Simulation summary

[r2SCAN meta-GGA] MgAl2O4 (space group P3m1), for T = 600 K: frequency below which heat is carried in 100 nm grains (50%) = 128 cm-1, frequency below which heat is carried in 100 nm grains (90%) = 274 cm-1
[r2SCAN meta-GGA] CuIrSiS4 (space group Imma), at 600 K: lattice thermal conductivity within one 100 nm grain (a) = 4.4 W/(m K), lattice thermal conductivity within one 100 nm grain (b) = 4.7 W/(m K), lattice thermal conductivity within one 100 nm grain (c) = 3.9 W/(m K)